Simulation summary

| Formula | Symmetry | Case | Theory | Remark | A_iso(²⁵Mg) [MHz] | ²⁵Mg axial hyperfine parameter b (A∥ = a + 2b) [MHz] |
|---|---|---|---|---|---|---|
| periclase (MgO) | - | Hg(Mg), charge -1, spin 1/2, about Oh symmetry, nucleus: Mg with 6 O at 2.10 to 2.11 Å, 5.15 Å from the atom with the most spin, mean of 24 alike | PBEsol on HSE06 geometries | the isotropic part lacks core polarization | -1.17 | -0.03 |
| θ-Al2O3 | C2/m | Mg(Al)–Mg(Al) center, charge +1, spin 3/2, on the Al site with 4 O at a mean 1.77 Å and the Al site with 6 O at a mean 1.93 Å, about C1 symmetry, nucleus: Mg with 4 O at 1.85 to 1.93 Å, part of the defect, 1.91 Å from the atom with the most spin | HSE06 hybrid DFT | the isotropic part lacks core polarization | 3.11 | -0.07 |
| 4H-SiC | - | Mg(Si)–Mg(Si) center, 4H polytype, charge 0, spin 2, on the hexagonal site of Si and the quasi-cubic site of Si, about C1 symmetry, nucleus: Mg with 4 C at 2.05 to 2.15 Å, part of the defect, 2.09 Å from the atom with the most spin | r2SCAN on HSE06 geometries | a state with opposed spins is lower; the ground state is unsure; the isotropic part lacks core polarization | 2.11 | -0.62 |
| beta-Ga2O3 | - | Ga(i)–Mg(Ga) center, charge +1, spin 1/2, on the Ga site with 6 O at a mean 2.00 Å, about C1 symmetry, nucleus: Mg with 6 O at 2.01 to 2.17 Å, part of the defect, 3.22 Å from the atom with the most spin | r2SCAN on HSE06 geometries | this charge is never the stable one; the isotropic part lacks core polarization | -0.01 | -0.08 |